| Crystal | System | Functional | Remark | Average initial-state O 1s BE shift vs. the same atoms in the defect-free cell [eV] |
|---|---|---|---|---|
| amorphous Ga-Zn oxide (Ga:Zn = 1:1) | 11 O atoms (those within 4 Å of the defect) at interstitial H (charge -1; as H on metal; nearest metals Zn at 1.7 Å, Ga at 1.8 Å, Zn at 3.1 Å, Zn at 3.2 Å and Ga at 3.2 Å) | r²SCAN | not checked against measurements; a learned potential made the glass; usually not the lowest form at this charge; without the cell's charged background, about 0.2 eV higher per unit of positive charge | -0.29 |
| non-crystalline In–Ga–Zn oxide with [In]:[Ga]:[Zn] = 5:1:6 | 10 non-hydroxyl O atoms (those within 4 Å of the defect) at interstitial H (charge -1; as a hydroxyl; nearest metals Zn at 2.4 Å, In at 2.4 Å, Zn at 2.4 Å, In at 2.5 Å and Zn at 2.9 Å) | r²SCAN | not checked against measurements; a learned potential made the glass; the structure isn't a minimum in HSE06; it may ionize in a larger cell; metals trap two of the electrons, and in HSE06 such forms are almost never as stable as charge +1; without the cell's charged background, about 0.2 eV higher per unit of positive charge | 0.04 |
| amorphous oxide of In and Ga in the atomic ratio 1:2 | 13 O atoms (those within 4 Å of the defect) at an O vacancy holding one H (charge +1; as H on metal; the missing O was bonded to 3 Ga; nearest metals Ga at 1.6 Å, Ga at 2.8 Å, Ga at 2.9 Å, In at 3.1 Å and Ga at 3.5 Å) | r²SCAN | not checked against measurements; a learned potential made the glass; without the cell's charged background, about 0.2 eV higher per unit of positive charge | -0.02 |
| amorphous Ga-Zn oxide (Ga:Zn = 5:1) | 12 non-hydroxyl O atoms (those within 4 Å of the defect) at interstitial H (charge -1; as a hydroxyl; nearest metals Zn at 2.2 Å, Ga at 2.6 Å, Ga at 2.7 Å, Ga at 2.8 Å and Ga at 2.9 Å) | r²SCAN | not checked against measurements; a learned potential made the glass; metals trap two of the electrons; includes a lasting rearrangement of the glass; without the cell's charged background, about 0.2 eV higher per unit of positive charge | -0.10 |